Crystal, Symmetry, Case, Method, Remark, Result
H4MgZnO4, C2/m, using the H4MgCdO4 cell parameters, PBE+D3(BJ), -, mean nearest-neighbour distance 1.213 Å; mean Zn-site bond distance (CN = 6) 2.202 Å
gold, Im-3m, -, GGA-PBEsol, doubtful, mean nearest-neighbour distance 2.822 Å; mean Au-site bond distance (CN = 8) 2.822 Å
SbAsSe2Te, -, free-standing 2D crystal, GGA-PBEsol, -, mean nearest-neighbour distance 2.797 Å; height difference Δz between the highest and lowest atoms 6.717 Å; lattice parameter a 3.951 Å; mean As-site bond distance (CN = 6) 2.736 Å
monoclinic aluminium niobate, C2/m, under +5.4% shear between [001] and [010], GGA-PBEsol, -, mean nearest-neighbour distance 1.860 Å; minimum first-shell coordination distance d_min of Al 1.856 Å; maximum first-shell bond length around aluminum 1.978 Å
Y2Ru2GeSi, Pmn21, "uniaxial ε_[100] = +1.5%, ε⊥ = 0", GGA-PBE, -, mean nearest-neighbour distance 2.645 Å; minimum first-shell coordination distance d_min of Ge 2.553 Å; maximum first-shell bond length around germanium 2.607 Å
Y4P2Se3, P-6m2, using the Y4P2S3 cell parameters, r2SCAN meta-GGA, -, mean nearest-neighbour distance 2.735 Å; mean Se-site bond distance (CN = 4) 2.669 Å
HZO, P21/m, under +3.38% shear between [001] and [010], GGA-PBE, -, mean nearest-neighbour distance 2.064 Å; minimum first-shell coordination distance d_min of Zr 2.074 Å; maximum first-shell bond length around zirconium 2.085 Å
lanthanum copper oxysulfide, P4/nmm, "+1.5% biaxial strain in (110), no Poisson relaxation", GGA-PBE, -, mean nearest-neighbour distance 2.408 Å; minimum first-shell coordination distance d_min of Cu 2.439 Å; maximum first-shell bond length around copper 2.439 Å
beta-NaFeO2-type zinc germanium nitride, -, "+2.4% biaxial strain in (001), no Poisson relaxation", GGA-PBE, -, mean nearest-neighbour distance 1.949 Å; minimum first-shell coordination distance d_min of Zn 2.089 Å; maximum first-shell bond length around zinc 2.126 Å
CdCu2, I4/mmm, using the ScCu2 cell parameters, r2SCAN meta-GGA, -, mean nearest-neighbour distance 2.625 Å; mean Cd-site bond distance (CN = 10) 2.739 Å
ScB3N4, C2/m, using the GaB3N4 cell parameters, r²SCAN+D3(BJ), -, mean nearest-neighbour distance 1.556 Å; mean Sc-site bond distance (CN = 3) 2.069 Å
AuSbPBr, P3m1, on the lattice of AuSbPCl, PBE+D3(BJ), -, mean nearest-neighbour distance 2.466 Å; Br-site bond distance averaged over the first neighbor shell 2.699 Å
LiBGeO4, I-4, under +1.5% shear between [110] and [001], GGA-PBE, -, mean nearest-neighbour distance 1.601 Å; minimum first-shell coordination distance d_min of B 1.481 Å; maximum first-shell bond length around boron 1.489 Å
IrCuAl2, P4/mmm, on the lattice of CoCuAl2, GGA-PBE, -, mean nearest-neighbour distance 2.525 Å; mean Ir-site bond distance (CN = 8) 2.559 Å
Sn2S3Te, -, "free-standing 2D crystal, using the W2S3Te cell parameters", GGA-PBE, "doubtful: the cells may differ in a second way, such as a distortion that only some of them made, so their differences needn't come from the stated change", mean nearest-neighbour distance 2.550 Å; height difference Δz between the highest and lowest atoms 6.117 Å; mean Sn-site bond distance (CN = 6) 2.803 Å
Sn2FeNbO6, P4/mmm, -, GGA-PBEsol, -, mean nearest-neighbour distance 2.082 Å; lattice parameter a 3.937 Å; lattice constant c 7.839 Å; mean Sn-site bond distance (CN = 12) 2.789 Å
Au2AgSn, P-6m2, -, GGA-PBEsol, doubtful, mean nearest-neighbour distance 2.767 Å; lattice constant c 5.553 Å
Al2PAs, R3m, "+3.6% biaxial strain in (0001), no Poisson relaxation", GGA-PBEsol, -, mean nearest-neighbour distance 2.438 Å; minimum first-shell coordination distance d_min of Al 2.398 Å; maximum first-shell bond length around aluminum 2.498 Å
CrNiAs, P-62m, +2.25% shear strain between [11-20] and [1-100], GGA-PBEsol, -, mean nearest-neighbour distance 2.368 Å; minimum first-shell coordination distance d_min of Ni 2.299 Å; maximum first-shell bond length around nickel 2.836 Å
GeSiCSn, R3m, "-3% biaxial strain in (0001), no Poisson relaxation", GGA-PBE, -, mean nearest-neighbour distance 2.082 Å; minimum first-shell coordination distance d_min of Si 1.890 Å; maximum first-shell bond length around silicon 1.890 Å
CaZrAl8, C2/m, on the lattice of BaZrAl8, r2SCAN meta-GGA, -, mean nearest-neighbour distance 2.704 Å; mean Ca-site bond distance (CN = 20) 3.617 Å
Ce2Cl3Br3, Pm, "uniaxial ε_[010] = -3.6%, ε⊥ = 0", GGA-PBE, -, mean nearest-neighbour distance 2.920 Å; minimum first-shell coordination distance d_min of Cl 2.853 Å; maximum first-shell bond length around chlorine 3.648 Å
TiRuNiIr, P4mm, using the TiRuNiAl cell parameters, GGA-PBEsol, -, mean nearest-neighbour distance 2.522 Å; mean Ir-site bond distance (CN = 14) 2.772 Å
Ge3N4, Fd-3m, on the lattice of Si3N4, GGA-PBE, -, mean nearest-neighbour distance 1.812 Å; Ge-site bond distance averaged over the first neighbor shell 1.866 Å
delafossite CuRhO2, -, "+3% biaxial strain in (0001), no Poisson relaxation", GGA-PBEsol, -, mean nearest-neighbour distance 1.906 Å; minimum first-shell coordination distance d_min of Rh 2.070 Å; maximum first-shell bond length around rhodium 2.070 Å
CdHgS2, P4/mmm, using the MgHgS2 cell parameters, GGA-PBE, -, mean nearest-neighbour distance 2.713 Å; mean Cd-site bond distance (CN = 6) 2.715 Å
GeSi3O8, P3, "+2% biaxial strain in (10-10), no Poisson relaxation", GGA-PBE, -, mean nearest-neighbour distance 1.652 Å; minimum first-shell coordination distance d_min of O 1.635 Å; maximum first-shell bond length around oxygen 1.771 Å
GeGaSbTe4, -, "free-standing 2D crystal, +1.2% in-plane biaxial strain", GGA-PBE, -, mean nearest-neighbour distance 2.929 Å; height difference Δz between the highest and lowest atoms 10.40 Å; minimum first-shell coordination distance d_min of Ga 2.785 Å; maximum first-shell bond length around gallium 3.130 Å
TiPS3, R-3, on the lattice of TiPSe3, PBE+D3(BJ), -, mean nearest-neighbour distance 2.213 Å; S-site bond distance averaged over the first neighbor shell 2.130 Å
C15 CaAl2, -, "+3% biaxial strain in (001), no Poisson relaxation", GGA-PBEsol, -, mean nearest-neighbour distance 3.002 Å; minimum first-shell coordination distance d_min of Ca 3.309 Å; maximum first-shell bond length around calcium 3.506 Å
CuMnAs, Pmm2, "+1% biaxial strain in (001), no Poisson relaxation", GGA-PBEsol, -, mean nearest-neighbour distance 2.451 Å; minimum first-shell coordination distance d_min of As 2.429 Å; maximum first-shell bond length around arsenic 2.647 Å
mullite-type Bi2Al4O9, -, under +6.75% shear between [001] and [010], GGA-PBEsol, -, mean nearest-neighbour distance 1.853 Å; minimum first-shell coordination distance d_min of O 1.747 Å; maximum first-shell bond length around oxygen 2.171 Å